[HSE06] Ga₇P₂As₃Sb₂ [R3m], at the lattice parameters of In₇P₂As₃Sb₂: theoretical bandgap = 0.00 eV
[HSE06] intermetallic CrWNi₁₀ [Cm]: theoretical bandgap = 0.00 eV
[evGW0@r²SCAN] SrLa₂SnO₆ (strontium lanthanum tin oxide) [R3̄]: theoretical bandgap = 5.92 eV
[MS2] YCuSnS₃ (yttrium copper tin sulfide) [P2₁/m]: theoretical bandgap = 1.44 eV
[WC] Cu₄Hg₂SnGeS₈ [Amm2]: theoretical bandgap = 0.00 eV
[HSE06] Sr4Au3Sb [I4/mmm], -1% biaxial strain in the (001) plane: theoretical bandgap = 0.00 eV
[r²SCAN0] In₂Ga₂PSb₃ [P3m1], under an applied pressure of 4 GPa (remark: doubtful): theoretical bandgap = 0.47 eV
[HSE06] ScTi2AsO6 [R3]: theoretical bandgap = 0.00 eV